Simulation summary

tetragonal Cd1 Ge1 N2 in No. 122 / r2SCAN meta-GGA / mean on site force constant (Cd) 138 N/m / mean on site force constant (Ge) 423 N/m / mean on site force constant (N) 286 N/m
orthorhombic H3 I1 Li1 N1 in No. 36 / r²SCAN+rVV10 / mean on site force constant (Li) 47 N/m / mean on site force constant (N) 788 N/m / mean on site force constant (H) 270 N/m / mean on site force constant (I) 35 N/m
B1 RbCl / r²SCAN+rVV10 / mean on site force constant (Rb) 34 N/m / mean on site force constant (Cl) 31 N/m
triclinic LiC5H3O4N2·H2O in No. 1 / r²SCAN+rVV10 / mean on site force constant (Li) 88 N/m / mean on site force constant (C) 854 N/m / mean on site force constant (O) 466 N/m / mean on site force constant (N) 819 N/m / mean on site force constant (H) 248 N/m
NaSn(C2O4)F·H2O in P-1 / r²SCAN+rVV10 / mean on site force constant (Na) 54 N/m / mean on site force constant (Sn) 172 N/m / mean on site force constant (H) 271 N/m / mean on site force constant (C) 869 N/m / mean on site force constant (O) 447 N/m / mean on site force constant (F) 103 N/m
tetragonal Cu3 P1 S4 in No. 121 / r2SCAN meta-GGA / mean on site force constant (Cu) 68 N/m / mean on site force constant (P) 275 N/m / mean on site force constant (S) 164 N/m
monoclinic Bi4Ti3O12 / r2SCAN meta-GGA / mean on site force constant (Bi) 175 N/m / mean on site force constant (Ti) 363 N/m / mean on site force constant (O) 172 N/m
orthorhombic DyCo(CN)6·4H2O in No. 63 / r²SCAN+rVV10 / mean on site force constant (Dy) 254 N/m / mean on site force constant (Co) 625 N/m / mean on site force constant (C) 758 N/m / mean on site force constant (O) 580 N/m / mean on site force constant (N) 665 N/m / mean on site force constant (H) 273 N/m
monoclinic Ba2 Ca1 Cu1 F14 Mn2 in No. 15 / r²SCAN+U / mean on site force constant (Ba) 86 N/m / mean on site force constant (Ca) 136 N/m / mean on site force constant (Cu) 246 N/m / mean on site force constant (Mn) 428 N/m / mean on site force constant (F) 109 N/m
NaMnVO4 in Pnma / r²SCAN+U / mean on site force constant (Na) 55 N/m / mean on site force constant (Mn) 125 N/m / mean on site force constant (V) 789 N/m / mean on site force constant (O) 225 N/m
rhombohedral Cu3 S1 Te3 V1 in No. 160 / r2SCAN meta-GGA / mean on site force constant (Cu) 86 N/m / mean on site force constant (V) 257 N/m / mean on site force constant (Te) 138 N/m / mean on site force constant (S) 164 N/m
monoclinic B1 H6 N2 Na1 in No. 14 / r2SCAN meta-GGA / mean on site force constant (Na) 43 N/m / mean on site force constant (B) 495 N/m / mean on site force constant (N) 661 N/m / mean on site force constant (H) 202 N/m
monoclinic Mg2CdTe3 (magnesium cadmium telluride) in No. 9 / r²SCAN+rVV10 / mean on site force constant (Mg) 81 N/m / mean on site force constant (Cd) 76 N/m / mean on site force constant (Te) 98 N/m
monoclinic GaAl2Sb3 (gallium aluminum antimonide) in No. 9 / r²SCAN+rVV10 / mean on site force constant (Ga) 127 N/m / mean on site force constant (Al) 134 N/m / mean on site force constant (Sb) 150 N/m
rhombohedral Sr3InRhO6 (strontium indium rhodium oxide) in No. 167 / r2SCAN meta-GGA / mean on site force constant (Sr) 120 N/m / mean on site force constant (In) 247 N/m / mean on site force constant (Rh) 536 N/m / mean on site force constant (O) 158 N/m
orthorhombic SiAs2 / r²SCAN+rVV10 / mean on site force constant (Si) 212 N/m / mean on site force constant (As) 161 N/m